Simulation summary

Formula  System  Method  Remark  Result
model 2 of the a-SiO₂/a-InGaZnO₄ interface with a nearby O vacancy and added H  6.6 Å into the a-InGaZnO₄ from interface 1  r2SCAN  one site in one model; the defect moves or rebonds away from this site; a lower structure may be missing; the passivant doesn't stay bonded at the defect; an unsure charge correction; its depth differs with its charge; not checked against measurements  binding energy of H relative to a free H atom (positive if bound), Fermi level at the VBM of amorphous InGaZnO₄ 4.33 eV; E_bind of H (isolated-atom reference, positive = stable against loss of the atom), E_F at mid-gap of amorphous InGaZnO₄ 3.57 eV; H binding energy with E_F at the conduction band edge of a-InGaZnO₄ (free-atom reference, positive = bound) 2.82 eV
P on Si's site with added H near the interface of SiO2 on the polar faces of 4H-SiC  5.8 Å into the 4H-SiC from interface 1, the Si face, (0001), of 4H-SiC against SiO2  HSE06  one site in one model; the passivant doesn't stay bonded at the defect; not checked against measurements  E_bind relative to an isolated H atom (Fermi energy at the 4H-SiC VBM, positive for exothermic binding) 1.27 eV; H binding energy relative to the gas-phase atom (positive when bound, E_F midway between the VBM and CBM of 4H-SiC) 0.09 eV; binding energy relative to an isolated H atom with the Fermi level at the conduction band minimum of 4H-SiC (positive = bound) 1.66 eV
missing O atom with H added, near the boundary of amorphous HfO₂ on amorphous SiO₂  5.5 Å into the a-SiO₂ from interface 1  HSE06  one site in one model; the passivant doesn't stay bonded at the defect; not checked against measurements  binding energy of H relative to a free H atom (positive if bound), charge state +2 before and after binding 0.99 eV; binding energy of H relative to a free H atom (positive if bound), Fermi level at the VBM of amorphous HfO₂ 3.28 eV